First-principles data

Formula, Space group, Case, Functional, Computed energy band gap [eV]
tetragonal Ba1 Cu1 P1 S4, #82, "(100) slab, 13.5 Å thin film", PBEsol, 2.07
Cs3K2AuAs2, R-3m, "(11-20) surface, 14.9 Å film", HSE06, 0.70
Ag2 C1 Sc2, -, "thin (11-20)-oriented layer, approximately 10 Å thick, indexed in the ordered unit cell, with Hf on the outermost Sc sites", PBEsol, 0.00
tetragonal Mo4 Nb5, #139, -, BEEF-vdW, 0.00
tetragonal Co2 Cs1 P2, #139, "(100) slab, 3.6 Å thin film", LDA, 0.00
rhombohedral ordered In0.2Ga0.8P, #160, "(11-20) slab, 5.9 Å thin film", LDA, 0.37
orthorhombic Al3 Hf1 Ni1 Rh2 Zr2, #38, "(010) slab, 12.1 Å thin film", HSE06, 0.00
trigonal Rh3 Zn2 Zr1, #164, "(10-10) slab, 3.8 Å thin film", HSE06, 0.00
AlGaTiO5, Cmc21, -, HSE06, 4.80
Sc4Ga2AlBN8, P1, -, LDA, 1.49
trigonal Ag1 Au1 Pd1 Sn2, #156, -, r2SCAN+SOC, 0.00
tetragonal As2 Ba1 Sc2, #139, -, vdW-DF-cx, 0.00
cubic Al1 Cu1 Ir1 Zr1, #216, "(110) slab, 6.6 Å thin film", HSE06, 0.00
monoclinic ordered Ta0.5Nb0.5As0.5P0.5, #8, "(010) slab, 5.1 Å thin film", r²SCAN, 0.00
Ru1 Ti1, -, "thin (110)-oriented layer, approx. thickness 9 Å, Al instead of the outermost Ti", LDA, 0.00
hexagonal Ge2 Nb3 Si1 Ti3, #189, -, PBEsol, 0.00